Task: estimate the r²SCAN result for a (10-10)-oriented hexagonal CaMgCu surface [P-62m] (13.0 Å film).
Answer: vacuum work function 2.86 eV

Task: estimate the SevenNet-0 (machine-learned potential) result for rhombohedral CaCu2Al [R3m].
Answer: bulk modulus B 56 GPa

Task: estimate the HSE06 result for Heusler YAu2In [Fm-3m].
Answer: calculated bandgap 0.00 eV

Task: estimate the LDA result for the (100) surface of ZnTe [P42/mnm] (14.8 Å film).
Answer: valence band maximum below the vacuum level 5.51 eV
Measurements on ZnTe (phase not stated) find an ionisation energy of 5.76 eV (photothreshold).

Task: estimate the r²SCAN result for a (100) slab of Y2Pd2In (about 8 Å thick).
Answer: vacuum work function 3.17 eV

Q: What does PBEsol give for tetragonal Pd4Pt5 [I4/mmm]?
A: The elastic modulus C33 is 314.4 GPa, the elastic modulus C44 is 86.15 GPa, the highest zone-center phonon frequency of the computed cell is 205.9 cm⁻¹, the Poisson's ratio (Voigt–Reuss–Hill average) is 0.378, the polycrystalline longitudinal sound velocity is 4.414 km s⁻¹ and the aggregate shear-wave velocity VS is 1.953 km s⁻¹.

Task: estimate the LDA result for Te on the I site (Te_I) in triclinic NbSe2IBr [P-1] (1 in 6).
Answer: net spin magnetisation per cell 0.997 μB and maximum spin magnetic moment on a single atom 0.221 μB

Q: What does PBEsol give for a (001) film of Sc2GaSn3 (about 8 Å thick (on the ordered crystal's own axes), with Zn for the outermost Sn)?
A: The vacuum work function is 3.25 eV.

Task: estimate the SevenNet-l3i5 (machine-learned potential) result for rhombohedral BaSrPtGe [R3m].
Answer: atomic volume 37.0 Å³ per atom

Q: What does r²SCAN give for C on the P site (C_P) in orthorhombic BeGePAs [I212121] (1 in 16) (remark: doubtful)?
A: The substitution energy is 2.55 eV.

Q: What does SCAN+rVV10 give for MgNiP [P4/nmm] (remark: doubtful: it includes the strain energy of another functional's geometry)?
A: The E_f is -0.65 eV atom⁻¹.

Task: estimate the PBEsol result for a (11-20)-oriented rhombohedral GaAlAsSb surface [R3m] (4.2 Å film).
Answer: EA 3.78 eV